According to DFT (r2SCAN), a free-standing 1.17 nm thick (001) film of MoSi2 in I4/mmm (9 atomic layers, both faces Si-terminated and cut 1.29 Å above the next Mo layer, 300 K, current along [010], by projection on atomic spheres) has a share of the ballistic conductance (layer 1 from the top, Si) of 8.9 %, a share of the ballistic conductance (layer 2 from the top, Mo) of 30.3 %, a share of the ballistic conductance (layer 3 from the top, Si) of 0.6 %, a share of the ballistic conductance (layer 4 from the top, Si) of 1.2 % and a share of the ballistic conductance (layer 5 from the top, Mo) of 17.8 %.

At the DFT (r2SCAN) level, a freestanding 1.3 nm (0001) film of TaN (tantalum mononitride) in P-6m2 (9 atomic planes, both outermost planes Ta, [11-20] transport at 300 K, from projections onto atom-centered spheres) (remark: magnetic here, unlike the bulk, perhaps spuriously; functionals differ widely on its moments; another spin state competes) shows a share of the ballistic conductance (layer 1 from the top, Ta) of 42.8 %, a share of the ballistic conductance (layer 2 from the top, N) of 1.4 %, a share of the ballistic conductance (layer 3 from the top, Ta) of 4.3 %, a share of the ballistic conductance (layer 4 from the top, N) of 0.3 % and a share of the ballistic conductance (layer 5 from the top, Ta) of 2.6 %.

According to DFT (r2SCAN), a freestanding 0.54 nm (111) film of RhSi (rhodium monosilicide) in P2_13 (thickness: 8 atomic layers, faces: nonequivalent, top termination: Rh, cut 0.81 Å above the next Si layer, T: 300 K, current direction: [10-1], projection: atomic spheres) has a share of the ballistic conductance (layer 1 from the top, Rh) of 6.1 %, a share of the ballistic conductance (layer 2 from the top, Si) of 4.1 %, a share of the ballistic conductance (layer 3 from the top, Rh) of 36.8 %, a share of the ballistic conductance (layer 4 from the top, Si) of 0.7 %, a share of the ballistic conductance (layer 5 from the top, Rh) of 11.7 % and a share of the ballistic conductance (layer 6 from the top, Si) of 5.2 %.

According to DFT (r2SCAN), a freestanding 4.91 nm (111) film of CoSi2 (cobalt disilicide) in Fm-3m (conduction along [10-1] at 300 K, partitioned by atomic-sphere projection weights, slab of 48 atomic layers cleaved to leave Si 0.77 Å above the underlying Co plane on each face) has a share of the ballistic conductance (layer 1 from the top, Si) of 1.2 %, a share of the ballistic conductance (layer 2 from the top, Co) of 6.2 %, a share of the ballistic conductance (layer 3 from the top, Si) of 0.8 %, a share of the ballistic conductance (layer 4 from the top, Si) of 0.7 %, a share of the ballistic conductance (layer 5 from the top, Co) of 4.9 % and a share of the ballistic conductance (layer 6 from the top, Si) of 0.7 %.

At the DFT (r2SCAN) level, a freestanding 0.95 nm (100) film of Mo (molybdenum) in Im-3m (6-layer slab at 300 K, current in the [001] direction, from site projections within atomic spheres) shows a share of the ballistic conductance (layer 1 from the top) of 31.1 %, a share of the ballistic conductance (layer 2 from the top) of 7.7 % and a share of the ballistic conductance (layer 3 from the top) of 11.2 %.

According to DFT (r2SCAN), a free-standing 1.55 nm diameter [111] nanowire of RhAl in Pm-3m (74 atoms per repeat, as Al37Rh37, 300 K, current along the wire, by projection on atomic spheres) (remark: a slightly lower magnetic state may exist; the k-mesh may miscount a channel) has a share of the ballistic conductance (on the undercoordinated atoms) of 72.0 %.

According to DFT (r2SCAN), a freestanding 1.19 nm (111) film of Ag (elemental silver) in Fm-3m (5-layer slab at 300 K, current in the [10-1] direction, from site projections within atomic spheres) has a share of the ballistic conductance (layer 1 from the top) of 20.1 %, a share of the ballistic conductance (layer 2 from the top) of 19.8 % and a share of the ballistic conductance (layer 3 from the top) of 20.2 %.

According to DFT (r2SCAN), a free-standing 1.55 nm thick (111) film of NiSi2 in Fm-3m (15 atomic layers, both faces Si-terminated and cut 0.78 Å above the next Ni layer, 300 K, current along [10-1], by projection on atomic spheres) has a share of the ballistic conductance (layer 1 from the top, Si) of 5.9 %, a share of the ballistic conductance (layer 2 from the top, Ni) of 13.9 %, a share of the ballistic conductance (layer 3 from the top, Si) of 2.3 %, a share of the ballistic conductance (layer 4 from the top, Si) of 2.9 %, a share of the ballistic conductance (layer 5 from the top, Ni) of 11.5 % and a share of the ballistic conductance (layer 6 from the top, Si) of 3.4 %.

According to DFT (PBEsol), a freestanding 2.26 nm (111) film of Pt (platinum) in Fm-3m (10-layer slab at 300 K, current in the [10-1] direction, from site projections within atomic spheres) has a share of the ballistic conductance (layer 1 from the top) of 9.5 %, a share of the ballistic conductance (layer 2 from the top) of 10.8 %, a share of the ballistic conductance (layer 3 from the top) of 10.1 %, a share of the ballistic conductance (layer 4 from the top) of 9.9 % and a share of the ballistic conductance (layer 5 from the top) of 9.7 %.

According to DFT (r2SCAN), a freestanding 2.32 nm (100) film of Cu (copper) in Fm-3m (13-layer slab at 300 K, current in the [011] direction, from site projections within atomic spheres) has a share of the ballistic conductance (layer 1 from the top) of 7.2 %, a share of the ballistic conductance (layer 2 from the top) of 7.6 %, a share of the ballistic conductance (layer 3 from the top) of 7.8 %, a share of the ballistic conductance (layer 4 from the top) of 7.9 %, a share of the ballistic conductance (layer 5 from the top) of 7.8 % and a share of the ballistic conductance (layer 6 from the top) of 7.8 %.

According to DFT (r2SCAN), a freestanding 3.06 nm (001) film of NiSi (nickel monosilicide) in Pnma (conduction along [010] at 300 K, partitioned by atomic-sphere projection weights, slab of 44 atomic layers cleaved to leave Si 0.59 Å above the underlying Ni plane on each face) (remark: a slightly lower magnetic state may exist) has a share of the ballistic conductance (layer 13 from the top, Si) of 0.9 %, a share of the ballistic conductance (layer 14 from the top, Ni) of 3.6 %, a share of the ballistic conductance (layer 15 from the top, Ni) of 3.4 %, a share of the ballistic conductance (layer 16 from the top, Si) of 0.9 %, a share of the ballistic conductance (layer 17 from the top, Si) of 0.9 % and a share of the ballistic conductance (layer 18 from the top, Ni) of 3.3 %.

At the DFT (r2SCAN) level, a freestanding 0.59 nm (001) film of NbAs (niobium monoarsenide) in I4_1md (asymmetric slab of 4 atomic layers, ordered N adlayer (8.3 atoms/nm²) on the Nb-terminated top surface, T = 300 K, transport along the higher-conductance in-plane <100> direction, projected onto atomic spheres) shows a share of the ballistic conductance (on the adsorbed N) of 11.3 %, a share of the ballistic conductance (layer 1 from the top, Nb) of 22.6 %, a share of the ballistic conductance (layer 2 from the top, As) of 11.1 %, a share of the ballistic conductance (layer 3 from the top, Nb) of 37.6 % and a share of the ballistic conductance (layer 4 from the top, As) of 17.5 %.

At the DFT (r2SCAN) level, an unsupported Ø 0.95 nm nanowire with [001] axial orientation, made of TiAl (titanium monoaluminide) in P4/mmm (indices of the four-atom cell, 18 atoms per repeat, as Al9Ti9, 300 K, current along the wire, by projection on atomic spheres) (remark: magnetic here, unlike the bulk, perhaps spuriously; a lower magnetic state may have been missed) shows a share of the ballistic conductance (on the undercoordinated atoms) of 85.0 %.

According to DFT (r2SCAN), a freestanding 3.01 nm (100) film of W (wolfram) in Im-3m (19-layer slab at 300 K, current in the [001] direction, from site projections within atomic spheres) has a share of the ballistic conductance (layer 1 from the top) of 16.2 %, a share of the ballistic conductance (layer 2 from the top) of 3.1 %, a share of the ballistic conductance (layer 3 from the top) of 6.2 %, a share of the ballistic conductance (layer 4 from the top) of 3.2 %, a share of the ballistic conductance (layer 5 from the top) of 3.8 % and a share of the ballistic conductance (layer 6 from the top) of 3.9 %.

At the DFT (r2SCAN) level, a freestanding 1.28 nm (0001) film of WC (tungsten monocarbide) in P-6m2 (9 atomic planes, both outermost planes W, [11-20] transport at 300 K, from projections onto atom-centered spheres) shows a share of the ballistic conductance (layer 1 from the top, W) of 28.2 %, a share of the ballistic conductance (layer 2 from the top, C) of 3.1 %, a share of the ballistic conductance (layer 3 from the top, W) of 11.8 %, a share of the ballistic conductance (layer 4 from the top, C) of 1.2 % and a share of the ballistic conductance (layer 5 from the top, W) of 11.3 %.

At the DFT (r2SCAN) level, an unsupported Ø 1.51 nm nanowire with [2-1-10] axial orientation, made of Ru (ruthenium metal) in P6_3/mmc (36 atoms/cell, 300 K, I ∥ wire axis, site-projected within atomic spheres) (remark: magnetic here, unlike the bulk, perhaps spuriously; functionals differ widely on its moments; its moments gain little, and may vanish with more k-points; the k-mesh may miscount a channel) shows a share of the ballistic conductance (on the undercoordinated atoms) of 59.0 %.

At the DFT (r2SCAN) level, a freestanding 4 nm (111) film of Ir (iridium) in Fm-3m (18-layer slab at 300 K, current in the [10-1] direction, from site projections within atomic spheres) (remark: a lower magnetic state may have been missed) shows a share of the ballistic conductance (layer 1 from the top) of 7.0 %, a share of the ballistic conductance (layer 2 from the top) of 5.9 %, a share of the ballistic conductance (layer 3 from the top) of 5.1 %, a share of the ballistic conductance (layer 4 from the top) of 5.1 %, a share of the ballistic conductance (layer 5 from the top) of 5.4 % and a share of the ballistic conductance (layer 6 from the top) of 5.5 %.

At the DFT (r2SCAN) level, an unsupported Ø 1.09 nm nanowire with [111] axial orientation, made of AlPt in P2_13 (54 atoms per unit cell, composition Al27Pt27, T = 300 K, transport along the wire axis, projected onto atomic spheres) (remark: partly reconstructed from the ideal cut; the k-mesh may miscount a channel) shows a share of the ballistic conductance (on the undercoordinated atoms) of 80.0 %.

According to DFT (r2SCAN), a freestanding 2.95 nm (110) film of RuAl (ruthenium monoaluminide) in Pm-3m (14 layers of atoms, upper face decorated with ordered oxygen adatoms (7.9 nm⁻²), J ∥ [001], T = 300 K, decomposed by projected weight in spheres around the atoms) (remark: magnetic here, unlike the bulk, perhaps spuriously; functionals differ widely on its moments) has a share of the ballistic conductance (on the adsorbed O) of 0.4 %, a share of the ballistic conductance (layer 1 from the top, Al/Ru) of 6.7 %, a share of the ballistic conductance (layer 2 from the top, Al/Ru) of 6.9 %, a share of the ballistic conductance (layer 3 from the top, Al/Ru) of 5.6 %, a share of the ballistic conductance (layer 4 from the top, Al/Ru) of 7.5 % and a share of the ballistic conductance (layer 5 from the top, Al/Ru) of 7.4 %.

At the DFT (r2SCAN) level, a free-standing 1.82 nm thick (110) film of NiAl in Pm-3m (9 atomic layers, with 8.6 O atoms/nm² adsorbed in an ordered layer on the top face, 300 K, current along [001], by projection on atomic spheres) shows a share of the ballistic conductance (layer 6 from the top, Al/Ni) of 11.1 %, a share of the ballistic conductance (layer 7 from the top, Al/Ni) of 12.1 %, a share of the ballistic conductance (layer 8 from the top, Al/Ni) of 11.8 % and a share of the ballistic conductance (layer 9 from the top, Al/Ni) of 13.8 %.

At the DFT (r2SCAN) level, a freestanding 1.06 nm (100) film of TiN (titanium mononitride) in Fm-3m (5-layer slab at 300 K, current in the [011] direction, from site projections within atomic spheres) shows a share of the ballistic conductance (layer 1 from the top, Ti/N) of 18.7 %, a share of the ballistic conductance (layer 2 from the top, Ti/N) of 21.7 % and a share of the ballistic conductance (layer 3 from the top, Ti/N) of 19.2 %.

At the DFT (r2SCAN) level, a freestanding 0.99 nm (110) film of CuAl2 (copper dialuminide) in I4/mcm (ordered oxygen adsorption at 4.9 atoms/nm² on the upper face of a slab of 9 atomic planes, each side ending in Al initially 1.35 Å from the Al plane beneath, conduction along [001] at 300 K, decomposed by atomic-sphere weights) shows a share of the ballistic conductance (on the adsorbed O) of 3.5 %, a share of the ballistic conductance (layer 1 from the top, Al) of 6.2 %, a share of the ballistic conductance (layer 2 from the top, Al) of 3.3 %, a share of the ballistic conductance (layer 3 from the top, Cu) of 24.1 %, a share of the ballistic conductance (layer 4 from the top, Al) of 5.3 % and a share of the ballistic conductance (layer 5 from the top, Al) of 9.5 %.

According to DFT (r2SCAN), a freestanding 3.08 nm (10-10) film of MoP (molybdenum monophosphide) in P-6m2 (asymmetric slab of 22 atomic layers, P-terminated top surface, T = 300 K, transport along [0001], projected onto atomic spheres) has a share of the ballistic conductance (layer 13 from the top, P) of 0.7 %, a share of the ballistic conductance (layer 14 from the top, Mo) of 7.8 %, a share of the ballistic conductance (layer 15 from the top, P) of 0.8 %, a share of the ballistic conductance (layer 16 from the top, Mo) of 7.5 %, a share of the ballistic conductance (layer 17 from the top, P) of 0.6 % and a share of the ballistic conductance (layer 18 from the top, Mo) of 7.8 %.

At the DFT (r2SCAN) level, a free-standing 3.07 nm thick (111) film of Al3Sc in Pm-3m (13 atomic layers, with 3.5 N atoms/nm² adsorbed in an ordered layer on the top face, 300 K, current along [10-1], by projection on atomic spheres) shows a share of the ballistic conductance (on the adsorbed N) of 1.2 %, a share of the ballistic conductance (layer 1 from the top, Al/Sc) of 5.4 %, a share of the ballistic conductance (layer 2 from the top, Al/Sc) of 7.3 %, a share of the ballistic conductance (layer 3 from the top, Al/Sc) of 7.0 %, a share of the ballistic conductance (layer 4 from the top, Al/Sc) of 7.1 % and a share of the ballistic conductance (layer 5 from the top, Al/Sc) of 8.4 %.

According to DFT (r2SCAN), a freestanding 0.52 nm (100) film of TaAs (tantalum monoarsenide) in I4_1md (3-layer slab at 300 K, current in the [010] direction, from site projections within atomic spheres) has a share of the ballistic conductance (layer 1 from the top, Ta/As) of 34.9 % and a share of the ballistic conductance (layer 2 from the top, Ta/As) of 30.2 %.

At the DFT (r2SCAN) level, a free-standing 0.99 nm thick (001) film of Ru2Si in Pnma (16 atomic layers, both faces Si-terminated and cut 0.24 Å above the next Ru layer, 300 K, current along [010], by projection on atomic spheres) shows a share of the ballistic conductance (layer 7 from the top, Si) of 0.5 % and a share of the ballistic conductance (layer 8 from the top, Ru) of 9.9 %.

According to DFT (r2SCAN), a freestanding 0.42 nm (101) film of IrSi (iridium monosilicide) in Pnma (conduction along [010] at 300 K, partitioned by atomic-sphere projection weights, slab of 6 atomic layers cleaved to leave Ir 0.21 Å above the underlying Si plane on each face) (remark: partly reconstructed from the ideal cut) has a share of the ballistic conductance (layer 1 from the top, Ir) of 44.9 %, a share of the ballistic conductance (layer 2 from the top, Si) of 2.7 % and a share of the ballistic conductance (layer 3 from the top, Si) of 2.4 %.

According to DFT (r2SCAN), a free-standing 1.82 nm thick (111) film of IrAl in Pm-3m (21 atomic layers, both faces Al-terminated, 300 K, current along [10-1], by projection on atomic spheres) has a share of the ballistic conductance (layer 7 from the top, Al) of 0.5 %, a share of the ballistic conductance (layer 8 from the top, Ir) of 6.9 %, a share of the ballistic conductance (layer 9 from the top, Al) of 0.3 %, a share of the ballistic conductance (layer 10 from the top, Ir) of 5.9 % and a share of the ballistic conductance (layer 11 from the top, Al) of 0.3 %.

At the DFT (r2SCAN) level, a freestanding 1.1 nm (100) film of CoSi (cobalt monosilicide) in P2_13 (projected on atom-centered spheres, at 300 K, transport along the better-conducting in-plane <100> axis, 20 atomic layers thick, two Co/Si surfaces each cut 0.87 Å above the adjacent Co/Si layer) (remark: magnetic here, unlike the bulk, perhaps spuriously; functionals differ widely on its moments) shows a share of the ballistic conductance (layer 7 from the top, Si) of 0.7 %, a share of the ballistic conductance (layer 8 from the top, Co) of 6.7 %, a share of the ballistic conductance (layer 9 from the top, Co) of 7.2 %, a share of the ballistic conductance (layer 10 from the top, Si) of 0.3 %, a share of the ballistic conductance (layer 11 from the top, Si) of 0.5 % and a share of the ballistic conductance (layer 12 from the top, Co) of 7.7 %.

At the DFT (PBEsol) level, a freestanding 0.8 nm (111) film of Co (cobalt metal) in Fm-3m (4-layer slab at 300 K, current in the [10-1] direction, from site projections within atomic spheres) (remark: a lower magnetic state may have been missed) shows a share of the ballistic conductance (layer 1 from the top) of 26.4 % and a share of the ballistic conductance (layer 2 from the top) of 23.6 %.

According to DFT (r2SCAN), a freestanding 0.65 nm (100) film of TiSi (titanium monosilicide) in Pnma (conduction along [010] at 300 K, partitioned by atomic-sphere projection weights, slab of 8 atomic layers cleaved to leave Ti 0.86 Å above the underlying Si plane on each face) (remark: very sensitive to the Fermi level) has a share of the ballistic conductance (layer 1 from the top, Ti) of 27.6 %, a share of the ballistic conductance (layer 2 from the top, Si) of 2.8 %, a share of the ballistic conductance (layer 3 from the top, Si) of 0.5 %, a share of the ballistic conductance (layer 4 from the top, Ti) of 18.9 %, a share of the ballistic conductance (layer 5 from the top, Ti) of 19.0 % and a share of the ballistic conductance (layer 6 from the top, Si) of 0.5 %.

At the DFT (r2SCAN) level, a freestanding 1.21 nm (110) film of Rh (metallic rhodium) in Fm-3m (9 layers of atoms, upper face decorated with ordered chlorine adatoms (9.8 nm⁻²), J ∥ [1-10], T = 300 K, decomposed by projected weight in spheres around the atoms) (remark: magnetic here, unlike the bulk, perhaps spuriously; functionals differ widely on its moments; the adsorbed atoms are so close that they probably repel and overlap) shows a share of the ballistic conductance (layer 6 from the top) of 10.8 %, a share of the ballistic conductance (layer 7 from the top) of 9.8 %, a share of the ballistic conductance (layer 8 from the top) of 10.8 % and a share of the ballistic conductance (layer 9 from the top) of 11.5 %.